DFT results

Sc2Te3 (R-3) was studied in r2SCAN + spin-orbit coupling, where its r2SCAN band gap with spin-orbit coupling equals 0.21 eV.

Within r2SCAN shifted to the HSE06 gap, BaMnPuO6 (P-31c) is found to have a calculated E_onset − E_g of 0.02 eV, a lowest photon energy with direct absorption coefficient α_dir ≥ 10 μm⁻¹ of 3.28 eV, an α_dir(589 nm) of 0.00 per μm and a η_max of an ideal 0.5 μm thick solar cell (direct transitions only) of 7.5 %.

CoN2Zr4 (Cmcm) was studied in DFT (r2SCAN), where its C11 equals 343 GPa, its C12 equals 111 GPa, its C13 equals 94.5 GPa, its C22 equals 307 GPa, its C23 equals 108 GPa and its C33 equals 324 GPa.

Hf3Sb2Ti (Immm) was studied in DFT (r2SCAN), where its Fermi-level density of states equals 0.36 per eV per atom.

BeCl3Rb (C2/m) was studied in r2SCAN+rVV10, where its EFG V_zz (Rb) equals 1.62 ×10²¹ V/m², its asymmetry parameter of the electric field gradient at Rb equals 0.64, its Rb quadrupolar coupling magnitude equals 5.24 MHz, its highest NQR transition frequency for Rb equals 2.79 MHz, its EFG V_zz (Be) equals -0.25 ×10²¹ V/m² and its asymmetry parameter of the electric field gradient at Be equals 0.94.

Within DFT (r2SCAN), Al8ScY3 (R3m) is found to have a 450 nm reflectance of 55 %, a 550 nm reflectance of 64 %, a 633 nm reflectance of 62 % and a 650 nm reflectance of 61 %.

Al3Ba5Ga2Sn (P-6m2) was studied in DFT (r2SCAN), where its PDOS(E_F) of barium 5d orbitals per eV per atom of Ba equals 0.18, its PDOS(E_F) of gallium 4s orbitals per eV per atom of Ga equals 0.022, its PDOS(E_F) of gallium 4p orbitals per eV per atom of Ga equals 0.30, its PDOS(E_F) of aluminum 3p orbitals per eV per atom of Al equals 0.17, its PDOS(E_F) of tin 5s orbitals per eV per atom of Sn equals 0.002 and its PDOS(E_F) of tin 5p orbitals per eV per atom of Sn equals 0.29.

O7P2Rb2Sr (C2/c) was studied in r2SCAN + spin-orbit coupling, where its SOC-induced valence-band spin splitting equals 0.00 meV, its linear spin-splitting coefficient for holes equals 0.00 eV Å, its conduction-band spin splitting equals 0.00 meV and its spin-splitting parameter α of the conduction band equals 0.00 eV Å.

Within DFT (r2SCAN), Al2Cu3Y (P6/mmm) is found to have a mean Y Bader volume of 16.0 Å³, a mean Cu Bader volume of 19.6 Å³ and a mean Al Bader volume of 9.8 Å³.

Within r2SCAN+rVV10, SnSbSe4 (P2/m) is found to have an EFG V_zz (Sn) of 0.93 ×10²¹ V/m², an asymmetry parameter of the electric field gradient at Sn of 0.06, an EFG V_zz (Sb) of 1.61 ×10²¹ V/m², an asymmetry parameter of the electric field gradient at Sb of 0.68, a Sb quadrupolar coupling magnitude of 21.1 MHz and a highest NQR transition frequency for Sb of 5.89 MHz.

In2LaSb2 (Cmcm) was studied in r2SCAN+rVV10, where its Fermi-level density of states equals 0.28 per eV per atom.

Within r2SCAN+rVV10, ClHSeTl2 (P2_1/m) is found to have a mean Tl Bader volume of 30.0 Å³, a mean H Bader volume of 6.9 Å³, a mean Se Bader volume of 31.4 Å³ and a mean Cl Bader volume of 30.8 Å³.

Ag2CrTi2S6 (C2/m) was studied in DFT (r2SCAN), where its maximum spin moment within an atomic sphere equals 2.67 Bohr magnetons.

Within r2SCAN+U+rVV10 shifted to the HSE06 gap, BaBr8MnSn2 (P-1) is found to have a lowest photon energy with direct absorption coefficient α_dir ≥ 1 μm⁻¹ of 3.83 eV, a calculated E_onset − E_g of 0.16 eV, a lowest photon energy with direct absorption coefficient α_dir ≥ 10 μm⁻¹ of 3.97 eV, an α_dir(589 nm) of 0.00 per μm and a η_max of an ideal 0.5 μm thick solar cell (direct transitions only) of 0.2 %.

LaCu2ZnGa (I-4m2) was studied in DFT (r2SCAN), where its heat of formation equals -0.34 eV per atom.

ScCoNiSi2 (I-4m2) was studied in DFT (r2SCAN), where its hyperbolic bandwidth equals 0.00 eV and its average interband contribution to Im(ε) in the 800–2500 nm range equals 27.